Simulation summary

Compound & Case & Method & Remark & Ge 3d5/2 ionization potential (IP, relative to vacuum, aligned to one experimental line) [eV] & E$_{B}$(Ge 3d5/2) − E$_{B}$(substrate Ge 3d5/2) [eV] \\
\hline
bare Ge(100), with buckled dimers (p(2×2)) & surface Ge atom (bonded to 3 Ge; level with the surface's top heavy atom; one of 4 alike) & PBEsol ΔSCF on r2SCAN+rVV10 geometries & a 3p hole stands in for the 3d one & 33.37 & -0.45 \\